Calculated properties

## SrTaNb2O6 in Amm2, -3% biaxial strain in the (100) plane, other dimensions held
DFT-r2SCAN results
density of electronic states g(E) within roughly 0.2 eV on either side of the Fermi level: 0.320 states/eV per atom
strain energy: 38.32 meV atom⁻¹
average of the two in-plane principal stresses (tension taken as positive): -16.90 GPa

## WMo3O12, two-dimensional crystal, +2% uniaxial strain in its plane, at right angles to a shortest lattice vector, other dimensions held
HSEsol results
theoretical bandgap: 1.0 eV

## W3ReO12 in Cm, at 5 GPa
BLYP results
density of electronic states g(E) within roughly 0.4 eV on either side of the Fermi level: 0.123 states/eV per atom

## LaB6 in Pm-3m, on the lattice of YB6
DFT-PBEsol results
⟨dNN⟩: 1.819 Å
mean distance d_avg of the 24 nearest atoms from the La site: 2.994 Å